Calculated properties

- lanthanum (La) [I4/mmm]: r2SCAN+SOC electronic DOS in a window of about ±0.2 eV centered on the Fermi energy 2.053 states/eV per atom, ⟨vF⟩ 3.744 10⁵ m/s
- HfFe3 [R-3m]: DFT-PBEsol ΔHf -0.03 eV per atom